{"compound": "CuAg3Hg2Sn2S4Se4", "space_group": "P1", "method": "hybrid DFT (HSE06)", "remark": "doubtful: it includes the strain energy of another functional's geometry", "E_mix (ref. Cu2HgSnS2Se2 and Ag2HgSnS2Se2, both P1) [meV atom⁻¹]": 8.954}
{"compound": "CuAgHgSnS2Se2", "space_group": "P1", "method": "DFT (r2SCAN)", "E_mix (ref. Cu2HgSnS2Se2 and Ag2HgSnS2Se2, both P1) [meV atom⁻¹]": 4.761}